- second intermediate in the aqueous cleavage of the Si-C bond of Si(OH)2F-CH2SiH3 (a cluster model of SiC or SiCO) by NH2O⁻, 3 further explicit waters, etchant at 1 mol/L, associative path; at this point: adduct: B3LYP-D4/C-PCM Si-C distance (bond to the leaving group) 1.945 Å
- the first intermediate in the aqueous cleavage of the Si-C bond of SiF3-CH3 (a cluster model of a low-k organosilicate) by water, 6 further explicit waters, in pure water, associative path; at this point: adduct: B3LYP-D4/C-PCM Si-C distance (bond to the leaving group) 1.856 Å, Si-O distance (new bond) 1.737 Å, angle between the new bond and the bond to the leaving group 121 degrees
- intermediate in the aqueous cleavage of the Si-C bond of Si(OH)2F-CH2SiH3 (a cluster model of SiC or SiCO) by F⁻ with NH4⁺, 3 further explicit waters, etchant at 1 mol/L, its parts already together, associative path; at this point: adduct: B3LYP-D4/C-PCM Si-C distance (bond to the leaving group) 1.874 Å
- metathesis reaction Si(CH3)4 + GeH4 → SiH(CH3)3 + GeH3CH3 in the gas phase: ωB97X-D3(BJ) Si-C distance (reacting bond in the first reactant) 1.88 Å, Si-C Mayer bond order (reacting bond in the first reactant) 1.12, Hirshfeld charge on the Si in the first reactant 0.39 e, Ge-H distance (reacting bond in the second reactant) 1.53 Å, Ge-H Mayer bond order (reacting bond in the second reactant) 0.96, Hirshfeld charge on the Ge in the second reactant 0.24 e
- second intermediate in the aqueous cleavage of the Si-C bond of SiF3-CH2SiH3 (a cluster model of SiC or SiCO) by NH2O⁻, 3 further explicit waters, etchant at 1 mol/L, associative path; at this point: adduct: B3LYP-D4/C-PCM Si-C distance (bond to the leaving group) 1.904 Å
- first transition state in the aqueous oxidation of the Si-C bond of Si(OSiH3)2(OH)-CH3 (a cluster model of a low-k organosilicate) by peracetic acid, 3 further explicit waters, etchant at 1 mol/L, multistep oxidation; at this point: Si-O forms and 3 H transfers: B3LYP-D4/C-PCM Si-C distance (bond to the leaving group) 1.876 Å, magnitude of the imaginary frequency 603 cm-1, Si-O distance (forming bond) 1.929 Å, angle between the forming bond and the bond to the leaving group 84 degrees
- intermediate of the gas-phase ligand exchange Si(CH3)3(N(CH3)2) + SiCl(CH3)3 → SiCl(CH3)2(N(CH3)2) + Si(CH3)4, singlet, whose only reacting bonds are the old Si-C and the new Si-C: ωB97X-D3(BJ) Si-C distance (bond that the reaction forms) 1.95 Å, Si-C Mayer bond order (bond that the reaction forms) 0.86
- second intermediate in the aqueous cleavage of the Si-C bond of SiF3-C≡CH (a cluster model of a low-k film, as made or after a plasma) by water, 3 further explicit waters, in pure water, associative path; at this point: adduct: B3LYP-D4/C-PCM Si-C distance (bond to the leaving group) 1.846 Å, Si-O distance (new bond) 1.685 Å, angle between the new bond and the bond to the leaving group 121 degrees